Simulation summary

According to LDA, Mg2ZnBN3 (P63/mmc) (-2.25% biaxial strain in the (0001) plane, other dimensions held) has an effective mass of electrons of 0.25 m_e. At the HSE06 level, ScAl2GaN4 (Cmmm, no. 65) shows an effective mass of electrons of 0.51 m_e. At the WC level, InGaAl8As4P6 (Pm, no. 6) (remark: doubtful) shows an effective mass of electrons of 0.33 m_e. According to PBEsol, AlGaN2 (P3m1, no. 156) (uniaxially strained by -2.4% along [0001]) has an effective mass of electrons of 0.24 m_e. According to r2SCAN, BeHg3S4 (P-43m) has an effective mass of electrons of 0.11 m_e. At the HLE16 level, Cd2HgS2Te (Imm2, no. 44) shows an effective mass of electrons of 0.16 m_e. At the r2SCAN level, Cs2Na2ZrSe4 (C222) shows an effective mass of electrons of 1.50 m_e. At the PBEsol level, C14H18Br2At2N2 (P-1) (remark: doubtful) shows an effective mass of electrons of 3.63 m_e. According to HISS, C6H4N2O4 (P21/c) (at 3 GPa) has an effective mass of electrons of 1.87 m_e. At the PBEsol level, CaZnO2 (Pmmn) (-1.2% biaxial strain in the (001) plane) shows an effective mass of electrons of 0.31 m_e. According to vdW-DF-cx, anti-Ruddlesden–Popper Ca4As2O (I4/mmm, no. 139) (biaxial ε∥ = +1.5%, (100) plane) has an effective mass of electrons of 0.27 m_e. According to HSE06, magnesium acetylide (P42/mnm, no. 136) (biaxial ε∥ = +1.5%, (110) plane) has an effective mass of electrons of 0.42 m_e. According to PBEsol, calcium titanate (I4/m, no. 87) (constrained to the PbTiO3 lattice) (remark: doubtful) has an effective mass of electrons of 1.51 m_e. At the r2SCAN level, C4H7BrINTe2 (Cc, no. 9) (3 GPa) shows an effective mass of electrons of 1.72 m_e. At the LDA level, neon (Im-3m, no. 229) (biaxially strained by +3% in the (001) plane, cell otherwise fixed) shows an effective mass of electrons of 0.73 m_e. In experiments on unstrained Ne (solid, Fm-3m), the electron mass is 0.5 m_e (from Wannier series of CH3I impurity, impurity exciton spectra). According to rVV10, C2N4O4S3 (C2/c, no. 15) (4.5 GPa) (remark: doubtful) has an effective mass of electrons of 2.26 m_e. According to rVV10, C2H4P4 (Cc, no. 9) has an effective mass of electrons of 0.88 m_e. At the r2SCAN+D3(BJ)-ATM level, C8H4Cl2N2 (C2/c, no. 15) shows an effective mass of electrons of 3.86 m_e. According to r2SCAN, NaCuCdS2 (P3m1, no. 156) (1.5 GPa) has an effective mass of electrons of 0.18 m_e. At the HSE06+D3 level, Sn6H16O4P2 (P-1) (+1.5% biaxial strain in the (100) plane, other dimensions held) shows an effective mass of electrons of 0.60 m_e. At the N12-SX level, C6H8B2O4 (P-1, no. 2) (biaxial ε∥ = +2.4%, (010) plane) shows an effective mass of electrons of 1.66 m_e. According to LDA, RbKBrI (P4/mmm, no. 123) has an effective mass of electrons of 0.33 m_e. At the HSE06 level, TiNiGe half-Heusler (uniaxially strained by +0.8% along [111]) shows an effective mass of electrons of 0.64 m_e. At the HSE06 level, CsCdCoH6 (P312, no. 149) (9 GPa) (remark: doubtful) shows an effective mass of electrons of 1.11 m_e.